Calculated properties

formula, space group, theory, shear modulus (Hill average) [GPa], Young's modulus (Hill average) [GPa], elastic constant C11 [GPa], elastic constant C12 [GPa], elastic constant C13 [GPa], elastic constant C33 [GPa]
Zr4ZnSb, P4/mcc, PET-MAD-S 1.6 (machine-learned potential), 49.97, 128.3, 144.2, 70.82, 73.86, 166.1
CoPt5, P-62m, PET-OMat-S (machine-learned potential), 53.66, 149.3, 322.1, 190.5, 173.7, 330.9